First-principles data

1. monoclinic Hf3PTe3 (space group P21/m, monoclinic): SevenNet-0 (machine-learned potential) (remark: without LO-TO splitting) highest Γ-point phonon frequency 335 1/cm
2. monoclinic AgAs2 (space group P21/c, monoclinic): PET-OMAD-S+D3(BJ) (machine-learned potential) (remark: without LO-TO splitting) highest Γ-point phonon frequency 262 1/cm
3. monoclinic Pd7V5 (space group C2/m, monoclinic): PET-OMat-S (machine-learned potential) (remark: without LO-TO splitting) highest Γ-point phonon frequency 244 1/cm
4. MnFe2Ga (space group Immm): PBEsol (remark: without LO-TO splitting) highest Γ-point phonon frequency 323 1/cm
5. hexagonal ZnHf2C (space group P63/mmc, hexagonal): PBEsol (remark: without LO-TO splitting) highest Γ-point phonon frequency 594 1/cm
6. tetragonal MnW4 (space group I4/m, tetragonal): SevenNet-0 (machine-learned potential) (remark: without LO-TO splitting) highest Γ-point phonon frequency 236 1/cm
7. Sn2PtS6 (space group C2/m): SevenNet-0+D3(BJ) (machine-learned potential) (remark: without LO-TO splitting) highest Γ-point phonon frequency 327 1/cm
8. rhombohedral AuMn2N (space group R-3m, rhombohedral): PET-OMat-S (machine-learned potential) (remark: without LO-TO splitting) highest Γ-point phonon frequency 476 1/cm
9. orthorhombic AlGaS3 (space group Pnma, orthorhombic): PBEsol (remark: without LO-TO splitting) highest Γ-point phonon frequency 431 1/cm
10. TiFeCoSn (space group F-43m): MACE-MPA-0 (machine-learned potential) (remark: without LO-TO splitting) highest Γ-point phonon frequency 234 1/cm
11. tetragonal PtZnCaGe2 (space group I-4m2, tetragonal): PBEsol (remark: without LO-TO splitting) highest Γ-point phonon frequency 253 1/cm
12. YNi2Ge (space group P63/mmc): MACE-MPA-0 (machine-learned potential) (remark: without LO-TO splitting) highest Γ-point phonon frequency 241 1/cm